Calculated properties

Formula	Symmetry	Method	Remark	CaTlSbCl6–CaTlSbBr6 mixing energy (P312 endmembers as reference) [meV/atom]
CaTlSbBr2Cl4	C2, No. 5	ωB97X	doubtful: it includes the strain energy of another functional's geometry	-1.707